compound & system & theory & remark & transition-state energy relative to that on the clean surface, both referenced to the gas phase [eV] \\
\hline
reaction Rh(acac)(CO)2* → Rh(CH3C(O)CHC(CH2)O)(CO)2* + H* on Rh(111) precovered with 10.2 O per nm² & 1.57 nm² cell, acac: acetylacetonate & rev-vdW-DF2 & this method missed its lab check on clean surfaces' barriers; it binds differently on the clean surface & 3.36 \\